Y$_5$Cu$_4$Al (No. 123)
functional: LDA
remark: doubtful: it includes the strain energy of another functional's geometry
formation energy: -0.24 eV/atom

AgZn$_2$GaSe$_4$ (No. 121)
functional: PBEsol+D3(BJ)
remark: doubtful: it includes the strain energy of another functional's geometry
formation energy: -0.45 eV/atom

MnFe2Si (P42/mmc)
functional: r2SCAN
formation energy: -0.07 eV/atom

Hg2Zn2SeTe3 (P3m1)
functional: PBEsol
formation energy: -0.26 eV/atom